Computed values

formula & symmetry & method & result \\
\hline
intermetallic LuCuIn & P$\bar{6}$2m & r2SCAN+rVV10 & ω$_{p}$,a 2.67 eV; unscreened plasma frequency along b 2.67 eV; plasma frequency ω$_{p}$ along c 5.97 eV; maximum plasma frequency over all directions 5.97 eV \\
Nb$_{3}$In$_{2}$Se$_{4}$S$_{2}$ & P$\bar{6}$m2 & r2SCAN+rVV10 & ω$_{p}$,a 2.32 eV; unscreened plasma frequency along b 2.32 eV; plasma frequency ω$_{p}$ along c 1.11 eV; maximum plasma frequency over all directions 2.32 eV \\
Hg$_{5}$O$_{2}$F$_{5}$ & C2/m & r2SCAN+rVV10 & ω$_{p}$,a 3.11 eV; unscreened plasma frequency along b 3.01 eV; plasma frequency ω$_{p}$ along c 2.69 eV; maximum plasma frequency over all directions 3.13 eV \\
Ba$_{3}$Nb$_{2}$S$_{7}$ (barium niobium sulfide) & I4/mmm & r2SCAN & ω$_{p}$,a 3.60 eV; unscreened plasma frequency along b 3.60 eV; plasma frequency ω$_{p}$ along c 0.38 eV \\